crystal	space group	system	functional	remark	result
wurtzite GaN	P63mc	P on N's site next to P on N's site, charge +1, spin 1/2, about Cs symmetry, nucleus: Ga with 3 N at 1.92 to 1.93 Å and 1 P at 2.23 Å, 2.23 Å from the atom with the most spin, mean of 2 alike	HSE06	this charge is never the stable one; the isotropic part lacks core polarization	isotropic ⁶⁹Ga hyperfine coupling a -27.6 MHz; axial ⁶⁹Ga hyperfine coupling b (A∥ = a + 2b) -1.25 MHz
cubic gallium arsenide	-	(B_Ga–Cu_Ga) defect complex, charge -2, Cs symmetry, local vibrational mode: the 3rd highest of 3	PBEsol at r2SCAN's lattice	-	harmonic wavenumber (64-site cell, one k-point) 465 cm-1
bond scission of adsorbed CHOH that gives HCO* and H* on iridium (100)	-	-	optB88-vdW//rev-vdW-DF2	not checked against measurements	reaction energy (each species adsorbed separately) -0.52 eV
gas-phase dissociation PdH(hfac) → Pd(hfac) + H	-	hfac: hexafluoroacetylacetonato	r2SCAN-D4//ωB97X-D3(BJ)	not checked against measurements	bond dissociation energy at 0 K 2.28 eV
MoC	P-6m2	Ge migration by the vacancy mechanism, on C's site, paired with a vacancy of C	r²SCAN	-	Bader charge of Ge (in the lowest state) -0.37 e; magnetic moment of Ge (in the lowest state) 0 μB; relaxation volume (in the lowest state) 11.0 Å³; shortest Ge-Mo distance (in the lowest state) 2.33 Å; shortest Ge-C distance (in the lowest state) 2.83 Å
clean, dimerized Si₀.₅Ge₀.₅(100) with p(2x2) dimer buckling	-	F atom (bonded to Si of the surface) of reacted WF6 (split into F5W (on Ge and Si) and F (on Si)), surface coverage 0.82 nm⁻²	r2SCAN+rVV10	one random arrangement of the alloy; other products may be lower	bond length F-Si (to the surface) 1.61 Å; height above the adsorbate-free surface's top heavy atom 1.0 Å
InGaZnO4 (R3m) with La on 6.25% of the Zn sites (7.7×10²⁰ cm⁻³)	-	crystal with Ga and Zn in separate layers, periodic array of neutral dopants, at the undoped r2SCAN lattice, no spin-orbit coupling	TASK on r2SCAN geometries	the same calculation in HSE06 missed its lab check	Fermi level above the valence band edge 3.651 eV; rise of the absorption edge 0.983 eV; optical effective mass of the electrons 0.405 m_e; unscreened plasma energy 1.62 eV
Al₀.₂₅Ga₀.₇₅N (0001) growth surface, 2×2, with N adatoms and H surface coverage	-	reaction Mg(C5H5)2(g) + H* → MgC5H5* + C5H6(g) (exchange with a surface group; the molecule's C atom bonds to the surface group's H atom, and the rest of the molecule stays on the surface) at a surface N adatom, A = 1.04 nm² per surface cell	rev-vdW-DF2//r2SCAN+rVV10	not checked against measurements; a higher saddle may lie on the way; one random arrangement of the alloy; the saddle covers only a later part of the step; the saddle covers only part of the step	reverse barrier (from the adsorbed products) 0.55 eV